DFT results

r2SCAN+rVV10 gives AsSCl [Pnma, No. 62] a ρ$_{calc}$ of 3.55 g/cm³, an energy relative to competing phases of 37 meV per atom and a cohesive energy (E$_{coh}$) of 2.94 eV per atom. r²SCAN predicts that Li$_{2}$CoGeS$_{4}$ [Pc, No. 7] has a theoretical E$_{g}$ of 1.6 eV. HSE06+D3 gives Cs$_{2}$Hg$_{3}$Ge$_{2}$ [I2$_{1}$3, No. 199] a theoretical min. direct gap of 0.59 eV and a ρ$_{calc}$ of 6.59 g/cm³. r²SCAN predicts that LiMnN [Fddd, No. 70] has a theoretical E$_{g}$ of 1.3 eV.